We ran transition-state theory on r²SCAN+rVV10 on the reaction MoO2Cl2 → MoO2Cl2* (between the inhibitors) at a full inhibitor layer of butanethiol (bound by BuSH → C4H9S* + ½ H2; 6.1 per nm²), less one molecule per cell, on bare W(110) (1.48 nm² cell, gas at 10 Pa) (remark: not checked against measurements; from a constrained structure, not a true saddle; the adsorbed precursor is ionized, so this holds only at about one per cell; the inhibitors move aside, over an unknown barrier; the reference layer relaxed to a lower form; the top may be a constrained point on the way into the layer; with estimated vibrations) and found that its log10 of the net rate per site in s⁻¹ at 250 °C, ignoring competing reactions is 4.2, its log10 of the net rate per site in s⁻¹ at 400 °C, ignoring competing reactions is 4.1 and its log10 of the net rate per site in s⁻¹ at 550 °C, ignoring competing reactions is 4.0.

We ran transition-state theory on HSE06-D3(BJ)//r²SCAN+rVV10 on the reaction [C6H7N]* + HfCl4 → [C6H7N]·HfCl4 at a full inhibitor layer of aniline (bound by aniline → aniline*; 3.3 per nm²) on amorphous HfO2 with 6.7 × 10¹⁴ F atoms/cm² (supercell area 1.19 nm², p_gas = 10 Pa) (remark: not checked against measurements; an unconfirmed saddle; one patch of a glass that a learned potential made; the slab has a lower form; with estimated vibrations) and found that its log10 of the net rate per site in s⁻¹ at 150 °C, ignoring competing reactions is -4.6, its log10 of the net rate per site in s⁻¹ at 250 °C, ignoring competing reactions is -2.7 and its log10 of the net rate per site in s⁻¹ at 350 °C, ignoring competing reactions is -1.5.

When the reaction [C4H12NSi]* + Mo(MeCp)(CO)2(NO) → [C4H12NSi]Mo(MeCp)(CO)(NO)* + CO (Mo(MeCp)(CO)2(NO) = dicarbonyl(methylcyclopentadienyl)(nitrosyl)molybdenum) at a full inhibitor layer of bis(dimethylamino)dimethylsilane (bound by SiMe2(NMe2)2 + H* → SiC4H12N* + C2H7N; 2.1 per nm²) on a-SiO2 with a surface OH coverage of 4.1 per nm² (supercell area 1.45 nm², p_gas = 10 Pa) is calculated with transition-state theory on r²SCAN+rVV10 (remark: not checked against measurements; an unconfirmed saddle; one patch of a glass that a learned potential made; the slab has a lower form; with estimated vibrations), the log10 of the net rate per site in s⁻¹ at 150 °C, ignoring competing reactions is -15.1, the log10 of the net rate per site in s⁻¹ at 250 °C, ignoring competing reactions is -12.4 and the log10 of the net rate per site in s⁻¹ at 350 °C, ignoring competing reactions is -10.6.

We ran transition-state theory on optB88-vdW//r²SCAN+rVV10 on the reaction Ru(dmpd)2 → C14H21Ru* + H* (by C-H scission; Ru(dmpd)2 = bis(2,4-dimethylpentadienyl)ruthenium) at a full inhibitor layer of aniline (bound by aniline → C6H6N* + ½ H2; 5.4 per nm²) on clean Cu(111) (supercell area 1.48 nm², p_gas = 10 Pa) (remark: not checked against measurements; a surface atom is drawn up, over an unknown barrier; from a constrained structure, not a true saddle; the final products' energy is unknown; with estimated vibrations) and found that its log10 of the net rate per site in s⁻¹ at 150 °C, ignoring competing reactions is -32.4, its log10 of the net rate per site in s⁻¹ at 250 °C, ignoring competing reactions is -26.4 and its log10 of the net rate per site in s⁻¹ at 350 °C, ignoring competing reactions is -22.2.